PbO2 in I41/amd, +3% biaxial strain in the (100) plane by HSE06 hybrid DFT => E_strain 17.12 meV/atom, avg. in-plane stress (+ = tension) 5.372 GPa
Cd₂In₂O₅ in R3m, #160 by HSE06 hybrid DFT => theoretical band gap E_g 1.6 eV
MgZnO2 in Pmmn by r2SCAN meta-GGA (remark: doubtful: it includes the strain energy of another functional's geometry) => E_f -2.3 eV per atom
Rb₂PdPtO₄ in Amm2, #38 by OFR2 (remark: doubtful: it includes the strain energy of another functional's geometry) => E_f -1.0 eV per atom